Simulation summary

Within HSE06, a Co1 Ge4 Ni1 Ru2(010) slab (Cm, No. 8) (5.6 Å thin film) is found to have a work function of 4.82 eV.

an In1 Pt1 Y2(110) slab (P4/mmm, No. 123) (10.0 Å thin film) was studied in r2SCAN+SOC, where its work function equals 3.37 eV.